Crystal, Space group, Method, Remark, Result
Nb₁₀Mo, "C2/m, #12", GGA-PBEsol, -, lowest optical phonon at the zone centre (negative if imaginary) 117.8 cm⁻¹
Na2AgCl3, Immm, GGA-PBEsol, -, lowest optical phonon at the zone centre (negative if imaginary) 53.97 cm⁻¹; mean electronic relative permittivity 3.311; long-wavelength refractive index (mean over directions) 1.819
Sc₃Au₂Ga₄, "C2/m, #12", PET-MAD-S 1.6 (machine-learned potential), -, lowest optical phonon at the zone centre (negative if imaginary) 51.79 cm⁻¹
TiSn₃S₃Se₅, "Pm, #6", PET-OMat-S+D3(BJ) (machine-learned potential), -, lowest optical phonon at the zone centre (negative if imaginary) 51.34 cm⁻¹
La2CoCuO6, R-3, SevenNet-l3i5 (machine-learned potential), -, lowest optical phonon at the zone centre (negative if imaginary) -31.82 cm⁻¹
TiV2NiSi2, R-3m, SevenNet-l3i5 (machine-learned potential), -, lowest optical phonon at the zone centre (negative if imaginary) 153.4 cm⁻¹
Rh2Ga2Ge, P-3m1, MACE-MPA-0 (machine-learned potential), -, lowest optical phonon at the zone centre (negative if imaginary) 102.5 cm⁻¹
MnTiVS₄, "Cm, #8", GGA-PBEsol, -, lowest optical phonon at the zone centre (negative if imaginary) 164.5 cm⁻¹
HgSnS, P21/m, GGA-PBEsol, -, lowest optical phonon at the zone centre (negative if imaginary) 29.38 cm⁻¹
Ti₃Cu₂Ga, "P4/mmm, #123", GGA-PBEsol, -, lowest optical phonon at the zone centre (negative if imaginary) 104.5 cm⁻¹
ordered Mg₀.₂₅Zn₀.₇₅Se₀.₇₅Te₀.₂₅, "R3m, #160", GGA-PBEsol, -, lowest optical phonon at the zone centre (negative if imaginary) 32.42 cm⁻¹
Ca₂AlSi, "Amm2, #38", GGA-PBEsol, -, lowest optical phonon at the zone centre (negative if imaginary) 150.5 cm⁻¹
SrMgGe₃, "Cmcm, #63", GGA-PBEsol, -, lowest optical phonon at the zone centre (negative if imaginary) 17.30 cm⁻¹
YScFe₂CGe₂, "Cm, #8", MACE-MPA-0 (machine-learned potential), -, lowest optical phonon at the zone centre (negative if imaginary) 102.8 cm⁻¹
RbMgMnCl₆, "C2, #5", SevenNet-0 (machine-learned potential), doubtful, lowest optical phonon at the zone centre (negative if imaginary) 55.48 cm⁻¹
LaScNi₂Ga₂, "P3̄m1, #164", PET-OMat-S (machine-learned potential), -, lowest optical phonon at the zone centre (negative if imaginary) 73.24 cm⁻¹
LaPtGa2Al, Imm2, GGA-PBEsol, -, lowest optical phonon at the zone centre (negative if imaginary) 69.29 cm⁻¹
MnFe₂Co, "Pmm2, #25", MEAM (force field), -, lowest optical phonon at the zone centre (negative if imaginary) 63.00 cm⁻¹
KNaCdSnS₄, "I4̄, #82", GGA-PBEsol, -, lowest optical phonon at the zone centre (negative if imaginary) 68.99 cm⁻¹
In₃Te₂, "R3̄m, #166", PET-MAD-S 1.6 (machine-learned potential), -, lowest optical phonon at the zone centre (negative if imaginary) 52.57 cm⁻¹
Mg₅Pt₂, "C2/c, #15", GGA-PBEsol, -, lowest optical phonon at the zone centre (negative if imaginary) 49.31 cm⁻¹
ZrNbMn₂, "P4/mmm, #123", MACE-MPA-0 (machine-learned potential), -, lowest optical phonon at the zone centre (negative if imaginary) 95.72 cm⁻¹
RuPt₅Pd₄, "P4/mmm, #123", PET-OMAD-S (machine-learned potential), -, lowest optical phonon at the zone centre (negative if imaginary) 34.64 cm⁻¹
Au₄InSn₂, "Pbam, #55", MACE-MPA-0 (machine-learned potential), doubtful: it relaxed to a cell whose proportions differ from the given one's by over 8%, lowest optical phonon at the zone centre (negative if imaginary) 19.30 cm⁻¹
Zr₂MnRh, "P4/mmm, #123", r²SCAN, -, lowest optical phonon at the zone centre (negative if imaginary) 106.3 cm⁻¹
ordered Cs₀.₅Na₀.₅CdSb, "P3̄m1, #164", GGA-PBEsol, -, lowest optical phonon at the zone centre (negative if imaginary) 45.28 cm⁻¹
WPt₅, "Cmmm, #65", PET-OMat-S (machine-learned potential), -, lowest optical phonon at the zone centre (negative if imaginary) 84.65 cm⁻¹
Y₂HfGa₂, "P4/mbm, #127", PET-OMAD-S (machine-learned potential), -, lowest optical phonon at the zone centre (negative if imaginary) 61.89 cm⁻¹
Mg₈LaSb₆, "R3̄, #148", PET-OMat-S (machine-learned potential), -, lowest optical phonon at the zone centre (negative if imaginary) 51.31 cm⁻¹
CaMgTaN₃, "P2₁/m, #11", GGA-PBEsol, -, lowest optical phonon at the zone centre (negative if imaginary) -73.13 cm⁻¹
Hf₃Zn₂, "P4/mmm, #123", PET-MAD-S 1.6 (machine-learned potential), -, lowest optical phonon at the zone centre (negative if imaginary) 40.32 cm⁻¹
Ta₃Au₂, "I4/mmm, #139", PET-MAD-S 1.6 (machine-learned potential), -, lowest optical phonon at the zone centre (negative if imaginary) 91.05 cm⁻¹